Calculated properties

amorphous phase of In-Ga-Zn-O with 1:3:2 cation stoichiometry, In atom (neighbours O at 2.08, 2.17, 2.21, 2.23, 2.28 and 2.37 Å; nearest metal Zn at 3.11 Å; 6.29 Å from the defect) at an O vacancy holding one H (charge 0; as H on metal; the missing O was bonded to 3 Ga; nearest metals Ga at 1.9 Å, Ga at 1.9 Å, Ga at 2.5 Å, Ga at 3.3 Å and Ga at 3.3 Å) by DFT-r2SCAN (remark: a learned potential made the glass; this form is never the stable one in HSE06) -> local s spin magnetization inside the PAW sphere 0.002 electrons, spin-up minus spin-down p occupancy of the atom's PAW sphere 0.000 electrons, local d spin magnetization in the PAW sphere 0.000 electrons
amorphous In-Ga-O with In:Ga = 1:5, O atom (neighbours Ga at 1.84 Å (which has 4 O), Ga at 1.89 Å (3 O), Ga at 2.13 Å (4 O); 2.36 Å from the defect) at an O vacancy holding one H (charge 0; as H on metal; the missing O was bonded to 3 Ga; nearest metals Ga at 1.6 Å, Ga at 1.9 Å, Ga at 2.3 Å, Ga at 3.4 Å and Ga at 3.6 Å) by LAK on r2SCAN geometries (remark: a learned potential made the glass; this form is never the stable one in HSE06) -> local s spin magnetization inside the PAW sphere 0.005 electrons, spin-up minus spin-down p occupancy of the atom's PAW sphere 0.061 electrons
amorphous phase of In-Ga-Zn-O with 3:1:2 cation stoichiometry, O atom (neighbours Ga at 1.86 Å (which has 4 O), Zn at 2.06 Å (4 O), In at 2.12 Å (3 O), In at 2.38 Å (6 O); 4.01 Å from the defect) at an O vacancy holding one H (charge 0; as H on metal; the missing O was bonded to 3 In; nearest metals In at 2.0 Å, In at 2.2 Å, In at 2.4 Å, Zn at 3.4 Å and Zn at 3.5 Å) by DFT-r2SCAN (remark: a learned potential made the glass; it may ionize in a larger cell; this form is never the stable one in HSE06) -> local s spin magnetization inside the PAW sphere 0.012 electrons, spin-up minus spin-down p occupancy of the atom's PAW sphere 0.051 electrons
amorphous InGaZnO4, H atom (neighbours Zn at 1.73 Å (which has 4 O); nearest O at 2.42 and 2.46 Å) with the most spin in its sphere at interstitial H (charge 0; as H on metal; nearest metals Zn at 1.7 Å, Zn at 2.7 Å, Zn at 2.8 Å, Ga at 2.9 Å and Zn at 3.0 Å) by HSE06 on r2SCAN geometries (remark: a learned potential made the glass; this form is never the stable one in HSE06) -> local s spin magnetization inside the PAW sphere 0.292 electrons
amorphous In-Ga-Zn oxide (In:Ga:Zn = 2:1:1), In atom (neighbours O at 2.07, 2.07, 2.07 and 2.12 Å; nearest metal Ga at 3.06 Å; 2.43 Å from the defect) at an O vacancy (charge +1; the missing O was bonded to 3 In and 1 Zn; nearest metals Zn at 1.9 Å, In at 2.0 Å, In at 2.4 Å, In at 2.7 Å and Zn at 3.5 Å) by LAK on r2SCAN geometries (remark: a learned potential made the glass; this form is never the stable one in HSE06) -> local s spin magnetization inside the PAW sphere 0.001 electrons, spin-up minus spin-down p occupancy of the atom's PAW sphere 0.006 electrons, local d spin magnetization in the PAW sphere 0.009 electrons
amorphous Ga-Zn-O with Ga:Zn = 5:1, Ga atom (neighbours O at 1.81, 1.84, 1.86 and 1.87 Å; nearest metal Ga at 3.05 Å; 2.39 Å from the defect) at interstitial H (charge 0; as H on metal; nearest metals Ga at 2.0 Å, Ga at 2.4 Å, Ga at 2.9 Å, Ga at 3.0 Å and Ga at 3.0 Å) by DFT-r2SCAN (remark: a learned potential made the glass; this form is never the stable one in HSE06) -> local s spin magnetization inside the PAW sphere -0.002 electrons, spin-up minus spin-down p occupancy of the atom's PAW sphere -0.004 electrons, local d spin magnetization in the PAW sphere -0.001 electrons
amorphous In-Ga-O with In:Ga = 1:1, In atom (neighbours O at 2.07, 2.10, 2.10, 2.16 and 2.26 Å; nearest metal In at 3.17 Å; 5.02 Å from the defect) at an O vacancy (charge +1; the missing O was bonded to 1 In and 2 Ga; nearest metals In at 1.5 Å, Ga at 1.8 Å, Ga at 3.5 Å, Ga at 3.5 Å and In at 3.5 Å) by LAK on r2SCAN geometries (remark: a learned potential made the glass; this form is never the stable one in HSE06) -> local s spin magnetization inside the PAW sphere 0.002 electrons, spin-up minus spin-down p occupancy of the atom's PAW sphere 0.002 electrons, local d spin magnetization in the PAW sphere 0.001 electrons
amorphous In-Zn oxide (In:Zn = 1:5), O atom (neighbours Zn at 2.00 Å (which has 4 O), Zn at 2.04 Å (4 O), Zn at 2.16 Å (4 O), In at 2.19 Å (5 O); 2.37 Å from the defect) at interstitial H (charge 0; as H on metal; nearest metals Zn at 1.6 Å, Zn at 1.8 Å, In at 2.7 Å, Zn at 2.9 Å and Zn at 2.9 Å) by DFT-r2SCAN (remark: a learned potential made the glass; the structure isn't a minimum in HSE06; this form is never the stable one in HSE06) -> local s spin magnetization inside the PAW sphere 0.005 electrons, spin-up minus spin-down p occupancy of the atom's PAW sphere 0.113 electrons
amorphous phase of In-Ga-Zn-O with 2:1:2 cation stoichiometry, Ga atom (neighbours O at 1.83, 1.90 and 1.91 Å; nearest metal Zn at 2.86 Å; 1.88 Å from the defect) with the most spin in its sphere at an O vacancy (charge +1; the missing O was bonded to 1 In and 2 Ga; nearest metals Ga at 1.7 Å, Ga at 1.9 Å, In at 2.6 Å, Ga at 3.1 Å and Zn at 3.4 Å) by DFT-r2SCAN (remark: a learned potential made the glass; this form is never the stable one in HSE06) -> local s spin magnetization inside the PAW sphere 0.058 electrons, spin-up minus spin-down p occupancy of the atom's PAW sphere 0.081 electrons, local d spin magnetization in the PAW sphere 0.013 electrons
amorphous In-Ga-Zn oxide (In:Ga:Zn = 1:1:2), Zn atom (neighbours O at 1.92, 1.94 and 1.96 Å; nearest metal Zn at 2.75 Å; 1.72 Å from the defect) at an O vacancy (charge +1; the missing O was bonded to 2 In and 2 Zn; nearest metals Zn at 1.7 Å, In at 2.3 Å, In at 2.8 Å, Zn at 3.1 Å and Ga at 3.1 Å) by DFT-r2SCAN (remark: a learned potential made the glass; it may ionize in a larger cell; this form is never the stable one in HSE06) -> local s spin magnetization inside the PAW sphere 0.040 electrons, spin-up minus spin-down p occupancy of the atom's PAW sphere 0.038 electrons, local d spin magnetization in the PAW sphere 0.010 electrons
amorphous phase of In-Ga-Zn-O with 5:1:6 cation stoichiometry, H atom (neighbours Zn at 1.75 Å (which has 3 O), Zn at 1.89 Å (3 O); nearest O at 2.49 and 2.60 Å; H at 1.96 Å) with the most spin in its sphere at an O vacancy holding two H (charge +1; as two H on metals; the missing O was bonded to 4 Zn; nearest metals Zn at 1.8 Å, Zn at 1.9 Å, Zn at 1.9 Å, Zn at 2.1 Å and Ga at 3.5 Å) by DFT-r2SCAN (remark: a learned potential made the glass; the structure isn't a minimum in HSE06; this form is never the stable one in HSE06) -> local s spin magnetization inside the PAW sphere 0.176 electrons
amorphous phase of In-Ga-Zn-O with 1:2:1 cation stoichiometry, Ga atom (neighbours O at 1.94, 1.94, 2.00 and 2.09 Å; nearest metal Zn at 2.90 Å; 1.97 Å from the defect) with the most spin in its sphere at an O vacancy holding two H (charge +1; as H2; the missing O was bonded to 1 In, 1 Ga and 1 Zn; nearest metals Ga at 2.0 Å, Zn at 2.0 Å, In at 2.9 Å, Ga at 3.1 Å and Ga at 3.2 Å) by LAK on r2SCAN geometries (remark: a learned potential made the glass; this form is never the stable one in HSE06) -> local s spin magnetization inside the PAW sphere 0.107 electrons, spin-up minus spin-down p occupancy of the atom's PAW sphere 0.104 electrons, local d spin magnetization in the PAW sphere 0.006 electrons
amorphous Ga2O3, O atom (neighbours Ga at 1.87 Å (which has 4 O), Ga at 1.92 Å (5 O), Ga at 1.99 Å (6 O); 2.27 Å from the defect) at an O vacancy holding one H (charge 0; as H on metal; the missing O was bonded to 4 Ga; nearest metals Ga at 1.6 Å, Ga at 2.0 Å, Ga at 2.2 Å, Ga at 2.2 Å and Ga at 3.3 Å) by DFT-r2SCAN (remark: a learned potential made the glass; it may ionize in a larger cell; this form is never the stable one in HSE06) -> local s spin magnetization inside the PAW sphere 0.004 electrons, spin-up minus spin-down p occupancy of the atom's PAW sphere 0.042 electrons
amorphous Ga-Zn-O with Ga:Zn = 2:1, O atom (neighbours Ga at 1.89 Å (which has 3 O), Ga at 1.92 Å (4 O), Ga at 1.92 Å (4 O); 2.55 Å from the defect) at an O vacancy (charge +1; the missing O was bonded to 2 Ga and 1 Zn; nearest metals Ga at 1.4 Å, Ga at 1.8 Å, Zn at 2.6 Å, Ga at 3.5 Å and Zn at 3.6 Å) by DFT-r2SCAN (remark: a learned potential made the glass; this form is never the stable one in HSE06) -> local s spin magnetization inside the PAW sphere 0.006 electrons, spin-up minus spin-down p occupancy of the atom's PAW sphere 0.060 electrons
amorphous In-Ga-O with In:Ga = 1:2, In atom (neighbours O at 2.03, 2.06, 2.08 and 2.14 Å; nearest metal Ga at 3.00 Å; 2.37 Å from the defect) at an O vacancy (charge +1; the missing O was bonded to 1 In and 2 Ga; nearest metals Ga at 1.5 Å, Ga at 1.9 Å, In at 2.4 Å, Ga at 3.5 Å and Ga at 3.5 Å) by LAK on r2SCAN geometries (remark: a learned potential made the glass; this form is never the stable one in HSE06) -> local s spin magnetization inside the PAW sphere 0.002 electrons, spin-up minus spin-down p occupancy of the atom's PAW sphere 0.004 electrons, local d spin magnetization in the PAW sphere 0.005 electrons
amorphous In-Ga-Zn oxide (In:Ga:Zn = 1:3:6), O atom (neighbours Zn at 1.90 Å (which has 3 O), Zn at 1.93 Å (3 O), Zn at 1.99 Å (4 O), Zn at 2.08 Å (4 O); H at 2.29 Å; 1.85 Å from the defect) at an O vacancy holding one H (charge 0; as H on metal; the missing O was bonded to 1 Ga and 3 Zn; nearest metals Zn at 1.6 Å, Zn at 1.7 Å, Zn at 1.8 Å, Zn at 3.5 Å and Zn at 3.5 Å) by DFT-r2SCAN (remark: a learned potential made the glass; this form is never the stable one in HSE06) -> local s spin magnetization inside the PAW sphere 0.005 electrons, spin-up minus spin-down p occupancy of the atom's PAW sphere 0.105 electrons
amorphous Ga-Zn-O with Ga:Zn = 1:2, Zn atom (neighbours O at 1.88, 1.95, 2.03 and 2.07 Å; H at 1.92 Å; nearest metal Zn at 2.81 Å; 1.92 Å from the defect) at interstitial H (charge 0; as H on metal; nearest metals Zn at 1.7 Å, Zn at 1.9 Å, Zn at 2.9 Å, Zn at 3.0 Å and Ga at 3.1 Å) by LAK on r2SCAN geometries (remark: a learned potential made the glass; this form is never the stable one in HSE06) -> local s spin magnetization inside the PAW sphere -0.008 electrons, spin-up minus spin-down p occupancy of the atom's PAW sphere -0.001 electrons, local d spin magnetization in the PAW sphere 0.056 electrons
amorphous Ga-Zn oxide (Ga:Zn = 1:5), Zn atom (neighbours O at 1.90, 1.96 and 2.06 Å; nearest metal Zn at 2.65 Å; 1.83 Å from the defect) with the most spin in its sphere at an O vacancy (charge +1; the missing O was bonded to 4 Zn; nearest metals Zn at 1.8 Å, Zn at 1.9 Å, Zn at 2.0 Å, Zn at 2.4 Å and Zn at 3.1 Å) by HSE06 on r2SCAN geometries (remark: a learned potential made the glass; this form is never the stable one in HSE06) -> local s spin magnetization inside the PAW sphere 0.067 electrons, spin-up minus spin-down p occupancy of the atom's PAW sphere 0.061 electrons, local d spin magnetization in the PAW sphere 0.010 electrons
amorphous In-Ga-O with In:Ga = 2:1, Ga atom (neighbours O at 1.82, 1.86 and 1.88 Å; nearest metal In at 3.25 Å; 2.13 Å from the defect) with the most spin in its sphere at an O vacancy (charge +1; the missing O was bonded to 1 In and 2 Ga; nearest metals Ga at 2.1 Å, Ga at 2.5 Å, In at 2.6 Å, In at 3.3 Å and Ga at 3.3 Å) by DFT-r2SCAN (remark: a learned potential made the glass; it may ionize in a larger cell; this form is never the stable one in HSE06) -> local s spin magnetization inside the PAW sphere 0.114 electrons, spin-up minus spin-down p occupancy of the atom's PAW sphere 0.096 electrons, local d spin magnetization in the PAW sphere 0.000 electrons
amorphous phase of In-Ga-Zn-O with 3:1:1 cation stoichiometry, In atom (neighbours O at 2.12, 2.18, 2.19, 2.23, 2.25 and 2.30 Å; nearest metal Zn at 3.10 Å; 4.81 Å from the defect) at an O vacancy (charge +1; the missing O was bonded to 1 In and 3 Zn; nearest metals In at 2.1 Å, Zn at 2.2 Å, Zn at 2.5 Å, Zn at 2.7 Å and Zn at 3.3 Å) by DFT-r2SCAN (remark: a learned potential made the glass; it may ionize in a larger cell; this form is never the stable one in HSE06) -> local s spin magnetization inside the PAW sphere 0.006 electrons, spin-up minus spin-down p occupancy of the atom's PAW sphere 0.001 electrons, local d spin magnetization in the PAW sphere 0.000 electrons
amorphous phase of In-Ga-Zn-O with 2:3:1 cation stoichiometry, H atom (no metal; nearest O at 2.39 and 2.41 Å; H at 0.748 Å) at an O vacancy holding two H (charge +1; as H2; the missing O was bonded to 1 In, 2 Ga and 1 Zn; nearest metals Ga at 2.1 Å, Ga at 2.3 Å, In at 2.4 Å, Zn at 2.8 Å and Ga at 3.4 Å) by HSE06 on r2SCAN geometries (remark: a learned potential made the glass; this form is never the stable one in HSE06) -> local s spin magnetization inside the PAW sphere 0.003 electrons
amorphous Ga-Zn-O with Ga:Zn = 1:1, O atom (neighbours Ga at 1.82 Å (which has 4 O), Ga at 1.89 Å (3 O), Ga at 1.93 Å (5 O); 2.98 Å from the defect) at an O vacancy holding one H (charge 0; as H on metal; the missing O was bonded to 2 Ga and 2 Zn; nearest metals Ga at 1.6 Å, Ga at 1.7 Å, Zn at 2.1 Å, Zn at 2.4 Å and Zn at 2.9 Å) by DFT-r2SCAN (remark: a learned potential made the glass; this form is never the stable one in HSE06) -> local s spin magnetization inside the PAW sphere 0.003 electrons, spin-up minus spin-down p occupancy of the atom's PAW sphere 0.039 electrons